Simulation summary

| Formula | Case | Functional | Remark | Result |
|---|---|---|---|---|
| gaseous Cr(CO)5(PH3) | - | PBE0-D3(BJ) | - | d$_{min}$(Cr-C), central atom to ligand 1.856 Å; maximum Cr-C distance between the central atom and its ligands 1.881 Å; r(Cr-P) between the central atom and the ligand 2.313 Å; intrinsic atomic orbital charge on the central Cr 0.25 e; central-atom Cr charge from Bader charge analysis 1.08 e |
| gaseous Cr(CO)3⁻ | sextet, anion of: tricarbonylchromium | ωB97X-D3(BJ) | a ground state's spin is unsure | smallest chromium–carbon internuclear separation (central atom to ligand) 1.913 Å; longest Cr–C distance from the central atom to a ligand 1.932 Å; smallest C–Cr–C bond angle 102 deg; ∠(C–Cr–C)_max 155 deg |